Computed values

| Formula | Symmetry | System | Method | Remark | Result |
|---|---|---|---|---|---|
| Ga2Au2Y | Cmme, orthorhombic | substitutional Cd impurity at the Ga site (4-fold site), 1 out of 12 | hybrid DFT (HSE06) | - | density of electronic states g(E) within roughly 0.4 eV on either side of the Fermi level 0.372 states/eV per atom |
| Cd6SSe4Te(100) | C2, monoclinic | t_film = 12.9 Å | DFT (LDA) | doubtful: it includes the strain energy of another functional's geometry | surface energy γ 0.41 J/m2 |
| InTiHf2N | P4/mmm, tetragonal | substitutional W impurity at the Ti site, 1 out of 6 | rev-vdW-DF2 | doubtful: it includes the strain energy of another functional's geometry | energy of substitution 1.67 eV |
| Mo5W7 | Cmmm, orthorhombic | - | r2SCAN+SOC | - | density of electronic states g(E) within roughly 0.4 eV on either side of the Fermi level 0.496 states/eV per atom |
| Zr3TaTe8 | R-3m | neutral Te vacancy (next to 3 Zr), 24-atom cell | rVV10 | - | density of electronic states g(E) within roughly 0.4 eV on either side of the Fermi level 0.603 states/eV per atom |
| Al2Ru4ScLu5 | I4/mmm, tetragonal | - | PET-OMAD-S (machine-learned potential) | - | compression modulus 102 GPa |
| Ti5Si3O | P63/mcm, hexagonal | substitutional Zr impurity at the Ti site (8-fold site), Zr doping level: 10% | r2SCAN+D3(BJ)-ATM | - | density of electronic states g(E) within roughly 0.4 eV on either side of the Fermi level 0.510 states/eV per atom |
| NiPt14V | P4/mmm, tetragonal | neutral vacancy on the Pt sublattice (site 2 of 5), 32-atom supercell, elemental reference states | DFT (r2SCAN) | - | formation enthalpy 0.80 eV |
| CaIrIn4 | Pmma | (001) surface, 7.4 Å film | PET-MAD-S 1.6 (machine-learned potential) | - | surface energy γ 0.88 J/m2 |
| ScMgNO | P4/mmm, tetragonal | - | HISS | - | elastic constant C44 172.9 GPa; ν_VRH 0.190; polycrystalline P-wave velocity 10.16 km s⁻¹; aggregate shear-wave velocity V_S 6.285 km s⁻¹; Θ_D (elastic) 944.2 K |
| Al2Zn2Pd3(10-11) | R-3m, rhombohedral | t_film = 10.8 Å | DFT (LDA) | - | density of electronic states g(E) within roughly 0.2 eV on either side of the Fermi level 0.341 states/eV per atom |
| ordered Mg1.5Zn4.5Al(001) | Immm, orthorhombic | t_film = 11.7 Å | DFT (r2SCAN) | - | density of electronic states g(E) within roughly 0.2 eV on either side of the Fermi level 0.318 states/eV per atom |
| ReSc6O12 | R-3, rhombohedral | - | DFT (PBEsol) | - | highest spin magnetic moment among all atomic sites 0.503 μB |
| AlNaRb2H6 | Fm-3m, cubic | neutral native H interstitial, cell size N_atoms = 40 | DFT (r2SCAN) | - | maximum host-atom displacement 0.349 Å |
| SnAuSb2(110) | I-42d, tetragonal | t_film = 9.0 Å | HISS | - | electron affinity (EA) 4.62 eV |
| Pb2Mg2S3Se | Pm, monoclinic | - | HISS | - | theoretical largest energy gap near the Fermi level 1.483 eV; theoretical HOMO-LUMO energy gap ΔE_HL 1.483 eV |